DFT results

We ran LDA on cubic CrS2 (Fd-3m, no. 227) and found that its volume per atom is 15.8 A^3/atom.

We ran EAM (force field) on rhombohedral AlCu5Co2 (R-3m, no. 166) (uniaxial [0001] strain of +0.75%) and found that its strain energy is 0.390 meV per atom and its tension-positive uniaxial stress is 1.348 GPa.